Computed values

According to r²SCAN, a neutral vacant beryllium site in zinc-blende beryllium sulfide (supercell of 54 atoms) has a total spin magnetic moment of the cell of 2 μB and a maximum local spin moment of 0.201 μB.
At the r²SCAN level, Si substituting for N in a sheet of BN (1 in 16) shows a unit cell dimension a of 2.510 angstrom, a thickness between the outermost atoms of 1.814 angstrom, a mean distance between the dopant and its 3 nearest neighbours of 1.952 angstrom and a relative change in area per atom of 0.643 %.
At the GGA-PBEsol level, the (10-10) facet of dihafnium sulfide (space group P63/mmc) (8.7 Å thick film) shows a ⟨d_NN⟩ of 2.545 angstrom, a film thickness measured between the outermost atomic centers of 7.473 angstrom and a shortest interatomic distance d_min of 2.497 angstrom.
As measured, ZnO (P63mc) has a formation enthalpy of -85 kcal/mol (298 K). According to rSCAN, rock-salt ZnO (space group Fm-3m) (remark: doubtful: it includes the strain energy of another functional's geometry) has an E_f of -1.52 eV/atom.
According to PET-OMat-S (machine-learned potential), the (11-20) facet of WAlN2 (space group P3m1) (5.9 Å thick film) has an E_surf of 1.56 J/m².
At the GGA-PBEsol level, a chlorine-on-nitrogen substitution (site 2 of 4) in Hf5ZrN6 (space group P2/m) (substitution level 1/12) shows a unit cell dimension a of 5.587 angstrom, a b-axis length of 3.227 angstrom, a c-axis lattice parameter of 7.884 angstrom, a mean distance between the dopant and its 6 nearest neighbours of 2.481 angstrom and a change in average atomic volume of 3.887 %.
At the GGA-PBEsol level, a carbon-on-nitrogen substitution (site 3 of 4) in ordered Y3Sc0.5Al0.5N4 (space group C2/m) (x_C = 12.5%) shows a unit cell dimension a of 21.95 angstrom, a b-axis length of 3.337 angstrom, a c-axis lattice parameter of 5.940 angstrom, a mean distance between the dopant and its 6 nearest neighbours of 2.386 angstrom and a change in average atomic volume of 2.186 %.
According to DFT-LDA, the (11-20) surface of wurtzite SnC (space group P63mc) (3.5 Å film, hydrogen-capped) has a surface energy γ relative to the bulk crystal and gas-phase H2 of -0.318 J/m².
At the HSE06@PBE level, ordered SnSe0.5Te0.5 (space group P21/m) shows a theoretical energy band gap of 0.85 eV.
At the MACE-MPA-0 (machine-learned potential) level, a neutral vacant tellurium site (next to 1 Cd and 3 Zn) in ordered Cd0.5Zn0.5Te (space group P3m1) (36-atom supercell, referenced to the pure elements) shows a formation enthalpy of 2.70 eV.
Experimentally, PbTe (Fm-3m) has a = 6.46 Å (single crystal, 300 K) and a density of 8.1 g/cm³. At the r²SCAN level, rock-salt PbTe (space group Fm-3m) shows a unit cell dimension a of 6.535 angstrom, a theoretical density of 7.967 g/cm3, a ⟨d_NN⟩ of 3.268 angstrom and a mean Te–neighbor distance (6 nearest neighbors) of 3.268 angstrom.
According to B3LYP, a cadmium-on-aluminum substitution in layered α-lithium aluminate (biaxial ε_∥ = +1% in (0001) ({111} in cubic indices), 25% Cd) (remark: doubtful: the moment doesn't fit the electron count, so bands are partly filled on this k-mesh) has a theoretical max. energy gap near E_F of 5.369 eV, a theoretical E_LUMO − E_HOMO of 0.000 eV, a total spin magnetic moment of the cell of 0.778 μB and a maximum local spin moment of 0.108 μB.
At the PBE+D3(BJ) level, Ga3TeSe2 (space group Cm) shows a volume of 26.4 Å³/atom.
At the PET-OMat-S (machine-learned potential) level, a zinc-on-aluminum substitution (site 1 of 2) in ordered Sc0.25Ga0.25Al0.5N (space group P3m1) (substitution level 1/8) shows a substitution energy of 3.65 eV.
According to GGA-PBEsol, the (001) facet of iridium oxide (space group P42/mnm) (6.3 Å thick film) has an E_surf of 2.59 J/m².
At the WC level, CoCu4 (space group C2/m) shows a D(E) averaged from about 0.4 eV below to about 0.4 eV above E_F of 0.699 states/eV per atom, a spin polarisation in the vicinity of the Fermi level of -51.31 % and a maximum local spin moment of 1.402 μB.